Calculated properties

Cr1 O12 Sr4 Ta3 (Im-3m) / r2SCAN+U / magnetisation: 0.046 T / spin polarisation at Fermi level: -91 %
Ag1 Np1 Pb2 S5 (Cmc21) / r2SCAN+rVV10 / magnetisation: 0.11 T
Ca1 Co3 (R-3m) / r²SCAN / magnetisation: 0.92 T / spin polarisation at Fermi level: -56 %
Ba8In2Si (C2/m) / r²SCAN / magnetisation: 0.047 T / spin polarisation at Fermi level: 83 %
Mn2Ni2IrPtAl2 (P-4m2) / r²SCAN / magnetisation: 1.07 T / spin polarisation at Fermi level: -27 %
Cs9 Fe2 O8 (C2/c) / r2SCAN+U / magnetisation: 0.22 T / spin polarisation at Fermi level: 100 %
Co6 Sc5 Zr1 (Cmmm) / r²SCAN / magnetisation: 0.13 T / spin polarisation at Fermi level: 30 %
Li7PuO6 (R3) / r2SCAN+U / magnetisation: 0.25 T
Al1 Se8 V4 (F-43m) / r²SCAN / magnetisation: 0.22 T / spin polarisation at Fermi level: -80 %
Ba2 Fe8 Ni3 O22 Sb2 (C2/m) / r2SCAN+U / magnetisation: 0.48 T
Eu3 In2 O7 (Cmc21) / r²SCAN / magnetisation: 1.29 T / spin polarisation at Fermi level: 100 %
F8 Ir1 Pb2 (C2/m) / r²SCAN / magnetisation: 0.065 T
C14H24Cu2O22 (P-1) / r2SCAN+rVV10 / magnetisation: 0.046 T
Ga2 Ti3 V1 (Cmmm) / r²SCAN / magnetisation: 0.079 T / spin polarisation at Fermi level: -40 %
delafossite silver nickelate (R-3m) / r2SCAN+U / magnetisation: 0.25 T / spin polarisation at Fermi level: 100 %
Ag1 Co1 I4 (I-4) / r2SCAN+U+rVV10 / magnetisation: 0.12 T / spin polarisation at Fermi level: 59 %
Ga1 Ge1 Mn2 Rh4 (R-3m) / r²SCAN / magnetisation: 0.98 T / spin polarisation at Fermi level: 48 %
Mo1 Pt2 Ta1 (I4/mmm) / r²SCAN / magnetisation: 0.075 T / spin polarisation at Fermi level: 18 %
rhombohedral chromium(III) chloride / r2SCAN+U+rVV10 / magnetisation: 0.39 T; vs measured: saturation magnetisation 0.39 T (BiI3 type)
C19H11Cl2MnN3 (P-1) / r2SCAN+rVV10 / magnetisation: 0.15 T
K2AcUS4 (P2/m) / r2SCAN+rVV10 / magnetisation: 0.15 T
Mg1 Sn2 Y2 (Immm) / r²SCAN / magnetisation: 0.11 T / spin polarisation at Fermi level: -28 %
Ag3 Mn1 O4 (C2/m) / r2SCAN+U / magnetisation: 0.26 T / spin polarisation at Fermi level: 24 %
RbNaPa2S5 (I4/mcm) / r2SCAN+rVV10 / magnetisation: 0.11 T / spin polarisation at Fermi level: 98 %
Co6 Mn1 Sc5 (Immm) / r²SCAN / magnetisation: 0.37 T / spin polarisation at Fermi level: 10 %
As1 Ba6 Sb2 Te1 (P21/c) / r2SCAN+rVV10 / magnetisation: 0.026 T / spin polarisation at Fermi level: 89 %
La6 P5 (C2/m) / r2SCAN+rVV10 / magnetisation: 0.038 T / spin polarisation at Fermi level: -8 %
Co1 Ir1 (I41/amd) / r²SCAN / magnetisation: 0.86 T / spin polarisation at Fermi level: -27 %
Fe13 Ir3 (Amm2) / r²SCAN / magnetisation: 2.25 T / spin polarisation at Fermi level: 5 %
MnRh2IrO8 (Cmmm) / r2SCAN+U / magnetisation: 0.14 T / spin polarisation at Fermi level: 14 %
Be2 F7 Na2 (C2/m) / r²SCAN / magnetisation: 0.082 T
Ca1 Hf3 Se8 Ti1 (R-3m) / r2SCAN+rVV10 / magnetisation: 0.009 T / spin polarisation at Fermi level: -1 %